| compound | space group | system | method | remark | result |
|---|---|---|---|---|---|
| hexagonal chromium disilicide | - | at a pressure of 3 GPa | PBE | - | lowest optical phonon at the zone centre (negative if imaginary) 204.2 cm⁻¹ |
| ZnPtZr6 | No. 200 | - | SevenNet-0 (machine-learned potential) | - | lowest optical phonon at the zone centre (negative if imaginary) 50.22 cm⁻¹ |
| cubic silver(I) oxide | No. 224 | - | PET-OMAD-S (machine-learned potential) | - | lowest optical phonon at the zone centre (negative if imaginary) 26.05 cm⁻¹ |
| Al4GaInN6 | No. 8 | - | SevenNet-l3i5 (machine-learned potential) | - | lowest optical phonon at the zone centre (negative if imaginary) 110.9 cm⁻¹ |
| WTaVC3 | No. 156 | - | SevenNet-l3i5 (machine-learned potential) | - | lowest optical phonon at the zone centre (negative if imaginary) 69.28 cm⁻¹ |
| niobium(V) oxide (Nb2O5) | No. 12 | - | PBE | - | lowest optical phonon at the zone centre (negative if imaginary) 95.88 cm⁻¹ |
| Ni3Ir5Ge4 | No. 25 | - | SevenNet-l3i5 (machine-learned potential) | doubtful: it relaxed to a cell whose proportions differ from the given one's by over 8% | lowest optical phonon at the zone centre (negative if imaginary) -60.96 cm⁻¹ |
| ScBN2 | R3m | - | PBEsol | - | lowest optical phonon at the zone centre (negative if imaginary) 165.0 cm⁻¹ |
| NbZr5N6 | No. 164 | - | MACE-MPA-0 (machine-learned potential) | - | lowest optical phonon at the zone centre (negative if imaginary) 68.01 cm⁻¹ |
| Al2AgCo | No. 123 | under biaxial strain of -1% in the (001) plane | PBEsol | - | lowest optical phonon at the zone centre (negative if imaginary) 87.03 cm⁻¹ |
| zirconium orthosilicate (ZrSiO4) | No. 13 | - | PET-MAD-S 1.6 (machine-learned potential) | - | lowest optical phonon at the zone centre (negative if imaginary) 46.88 cm⁻¹ |
| zinc-blende boron phosphide | - | +3% strain along [111], no Poisson relaxation | r2SCAN | - | lowest optical phonon at the zone centre (negative if imaginary) 769.0 cm⁻¹ |
| ZnBa2N2 | No. 139 | under biaxial strain of -2% in the (100) plane | MACE-MPA-0 (machine-learned potential) | - | lowest optical phonon at the zone centre (negative if imaginary) 73.48 cm⁻¹ |
| CdBaF2Cl2 | No. 166 | - | PBEsol | - | lowest optical phonon at the zone centre (negative if imaginary) -140.5 cm⁻¹ |
| ordered CdSe0.8Te0.2 | No. 119 | - | PET-OMAD-S (machine-learned potential) | - | lowest optical phonon at the zone centre (negative if imaginary) 29.41 cm⁻¹ |
| cubic Cs3AlF6 | Fm-3m | - | r2SCAN | - | lowest optical phonon at the zone centre (negative if imaginary) -33.25 cm⁻¹; mean electronic relative permittivity 2.207; long-wavelength refractive index (mean over directions) 1.486; birefringence (extraordinary less ordinary index) 0.000 |